At the LDA level, wz-AlN:Mg,Sn with 12.5% Mg and 12.5% Sn as percentages of all cation sites (stress-free, one quasi-random Al36Mg6Sn6N48 cell) (remark: the same calculation in r2SCAN+rVV10 missed its lab check) shows a thickness coupling coefficient kt² of 9.5 %.
At the r2SCAN+rVV10 level, P21/c ZrO2 with 6.25% of the cations replaced by Sc, charge-balanced by O vacancies at 1.56% site concentration (clamped to the polar phase's (001) plane at -2% biaxial strain, in its own lowest orientation, one quasi-random Zr30Sc2O63 cell) shows a mean Z* of Sc of 3.92 e, a mean Z* of Zr of 5.28 e and a mean Z* of O of -2.64 e.
According to PBEsol, STO in Pm-3m, cubic (cubic perovskite structure, in tension along [111], other stresses relaxed) (remark: in r2SCAN the structure is unstable, or nearly so, even before it's strained) has a true tensile stress at 30% strain of 51.9 GPa, a true tensile stress at 32.5% strain of 53.7 GPa, a true tensile stress at 35% strain of 55.3 GPa, a true tensile stress at 37.5% strain of 56.5 GPa, a true tensile stress at 40% strain of 57.3 GPa and a true tensile stress at 42.5% strain of 57.7 GPa.
At the B3LYP-D4/C-PCM level, the first transition state in the aqueous cleavage of the Ge-O bond of Ge(OH)3-OSi(OH)3 (a cluster model of SiGe's oxide) by H3PO4 (3 further explicit waters, etchant at 1 mol/L, associative path; at this point: Ge-O forms) shows a Ge-O bond distance (bond to the leaving group) of 1.775 Å, an imaginary frequency (absolute value) of 91 cm⁻¹, a Ge-O distance (forming bond) of 2.381 Å and an angle between the forming bond and the leaving-group bond of 83 °.